| Compound | Symmetry | Case | Functional | Remark | Result |
|---|---|---|---|---|---|
| 2H-MoSSe | - | - | r2SCAN+D3(BJ) | - | volume 19.1 Å³/atom |
| O6 Pb1 Ru2 Sn1 | P4/mmm | - | DFT-PBE | - | magnetic moment 0.30 μB/atom |
| scandium tantalate | Cmc2₁ | - | DFT-r2SCAN | doubtful | electron effective mass 2.09 m_e |
| Fe3 Ge1 | Pm3̄m | - | DFT-PBEsol | - | lowest optical phonon at the zone centre (negative if imaginary) 172.6 cm⁻¹ |
| layered LCO | - | - | GW (G₀W₀@PBE) | - | calculated band gap 1.81 eV |
| Ba1 O2 S1 Ti1 | P4/mmm | - | DFT-PBEsol | - | lowest optical phonon at the zone centre (negative if imaginary) -386.8 cm⁻¹ |
| CoPt2NiSi4 | Pm | - | MACE-MPA-0 (machine-learned potential) | - | lowest optical phonon at the zone centre (negative if imaginary) 67.85 cm⁻¹ |
| ordered CoGe₀.₂₅Si₀.₇₅ | R3 | -1% biaxial strain parallel to (101̄0) | DFT-PBEsol | - | lattice constant c 7.635 Å; density 7.574 g/cm³; mean distance to the nearest neighbour 2.301 Å; shortest distance from Ge to its first shell of neighbours 2.328 Å; longest distance from Ge to its first shell of neighbours 2.765 Å; strain normal to the (10-10) plane 0.806 % |